Calculated properties

| Formula | Symmetry | System | Theory | Remark | Computed minimum direct band gap [eV] |
|---|---|---|---|---|---|
| PtHgF6 | R-3 | - | HSE06 | - | 3.675 |
| monoclinic ordered PtGeTe<sub>0.5</sub>Se<sub>0.5</sub> | No. 4 | +2% strain applied along the [010] axis | LDA | doubtful: the gap is so narrow that the bands may be crossed or inverted | 0.682 |